Simulation summary

Within hybrid DFT (HSE06), an As vacancy defect in cubic gallium(III) arsenide (charge +2, spin 1/2, about C3v symmetry, nucleus: As with 4 Ga at 2.41 to 2.48 Å, 2.41 Å from the atom with the most spin, mean of 3 alike) (remark: this charge is never the stable one; the isotropic part lacks core polarization; in a test radical the isotropic part was over 25% off the all-electron value) is found to have a smallest-magnitude principal value of the ⁷⁵As hyperfine tensor of -3.57 MHz, a ⁷⁵As A-tensor principal value (second largest in magnitude) of -5.26 MHz and a largest-magnitude principal value of the ⁷⁵As hyperfine tensor of 12.1 MHz.